With GGA-PBE, we obtain for the CNVW (11-20) surface [R3m, no. 160] (slab thickness = 7.6 Å) a mean nearest-neighbour distance of 1.951 Å, a geometric slab thickness excluding atomic radii of 6.337 Å and a closest atom–atom distance of 1.851 Å.
Calculations on a neutral Nb vacancy in TiNb [Cmmm] (32-atom cell) with GGA-PBE yield an avg. 1NN radial relaxation around the defect (+ outward, − inward) of -0.184 Å and a largest atomic shift in the host crystal of 0.211 Å.
Calculations on AlGa3N2P2 [Pm, no. 6] with MACE-MPA-0 (machine-learned potential) yield an E_f of -0.41 eV/atom.
With rev-vdW-DF2, we obtain for Cl substituting for Se (ClSe) (next to 3 Mo) in MoSe2Te2W [P3m1, no. 156] (sublattice concentration 1/8) a substitutional energy of 0.53 eV.
With PET-OMat-S (machine-learned potential), we obtain for SnPb2Mg3Se6 [C2/m] a modulus of rigidity (Hill average) of 27.54 GPa, a Young's modulus (Voigt–Reuss–Hill average) of 70.52 GPa, a highest phonon frequency at q = 0 for the cell used in the calculation of 216.7 cm⁻¹, an energy of mixing ΔE_mix (reference states: PbMgSe2 and SnMgSe2, both in space group R-3m) of 0.625 meV per atom, a Poisson's ratio (Hill) of 0.280 and a longitudinal wave velocity of the polycrystalline aggregate of 3.893 km/s.
Calculations on a two-dimensional (2D) nanosheet of CoI2Pd5 [I4/mmm, no. 139] (number of layers: 1) with rVV10 yield an electronic DOS in a window of about ±0.2 eV centered on the Fermi energy of 1.177 states/eV per atom, a spin polarization P close to the Fermi level of -53.01 % and a largest local spin magnetic moment μ_spin of 2.325 Bohr magnetons.
With GGA-PBE, we obtain for a neutral Cu vacancy (VCu) in Al2CuIr [Cmme, no. 67] (cell size N_atoms = 32) an electronic DOS in a window of about ±0.4 eV centered on the Fermi energy of 0.087 states/eV per atom.
With GGA-PBE, we obtain for the CdGe2Li2Si (11-20) surface [R3m, no. 160] (slab thickness = 8.7 Å) (remark: doubtful) a vacuum work function of 3.65 eV.
Calculations on NaO3RbTi [C2/c, no. 15] with GGA-PBEsol yield a static εr of 10.7.
Calculations on TiMoN2 [P-3m1] with DFT-LDA yield an electronic DOS in a window of about ±0.2 eV centered on the Fermi energy of 0.266 states/eV per atom and a mean carrier speed at the Fermi energy of 3.712 10⁵ m/s.
With PBE0@PBE, we obtain for a (001)-oriented surface of zabuyelite (CLi2O3) (slab thickness = 5.6 Å) a VBM depth below vacuum of 7.89 eV.
Calculations on a neutral F vacancy (VF) in AgF2H [R-3m, no. 166] (cell size N_atoms = 52) with PBE0 yield a theoretical energy of the lowest unoccupied state relative to the highest occupied state of 1.805 eV, a net spin magnetisation per cell of 1 Bohr magnetons and a largest local spin magnetic moment μ_spin of 0.132 Bohr magnetons.